First-principles data

We ran r2SCAN on TiRu₆Rh intermetallic (Fm3̄m) and found that its e-ph coupling constant is 0.709 and its mean free path of electrons at 300 K is 4.470 nm.
We ran MACE-MPA-0 (machine-learned potential) on the palladium platinum boride Pd₃Pt₅B₄ (Cm) (remark: doubtful: it relaxed to a cell whose proportions differ from the given one's by over 8%) and found that its polycrystalline transverse sound velocity is 1.584 km s⁻¹ and its θD^el is 226.0 K.
When TiZrGeS₆ (P3m1) is calculated with LDA, the calculated bandgap is 0.0 eV.
We ran PET-OMat-S (machine-learned potential) on the cadmium mercury sulfide Cd₄HgS₅ (R3m) (at 8 GPa) (remark: without LO-TO splitting) and found that its highest phonon wavenumber at q = 0 (without LO–TO splitting) is 332 cm-1.
When the potassium thorium tin sulfide K₂ThSnS₄ (P2/m) (on the lattice of Rb2ThSnS4) is calculated with HISS+SOC, the calculated minimum direct energy gap is 2.485 eV.
We ran PET-OMat-S (machine-learned potential) on AgCuIn₂ intermetallic (Amm2) and found that its wavenumber of the lowest-lying optical phonon at the Brillouin zone centre (negative if imaginary) is 56.17 cm-1.
We ran PBEsol on the cobalt gallium boride Co₃Ga₂B₂ (Cmmm) and found that its θD^el is 447.4 K.
We ran PBEsol on Y2Zn6Ga (P-3m1) (remark: without LO-TO splitting) and found that its highest phonon wavenumber at q = 0 (without LO–TO splitting) is 211 cm-1.
We ran r2SCAN on RhAuSn₂ intermetallic (P3̄m1) (on the lattice of NiAuSn2) and found that its ρλ figure of merit for basal-plane transport is 7.953 10⁻¹⁶ Ω m² and its ρ × λ parallel to the c axis is 17.33 10⁻¹⁶ Ω m².
We ran PET-OMat-S (machine-learned potential) on ZrTi₂CdIn₂ intermetallic (I4/mmm) and found that its wavenumber of the lowest-lying optical phonon at the Brillouin zone centre (negative if imaginary) is 70.01 cm-1.
We ran HISS on CoNiHg₂ intermetallic (P4/mmm) (remark: not the ground state) and found that its calculated bandgap is 0.0 eV.
We ran PBEsol on Ba3As2 (P-3m1) (remark: doubtful: the gap is so narrow that the bands may be crossed or inverted) and found that its calculated bandgap is 0.1 eV.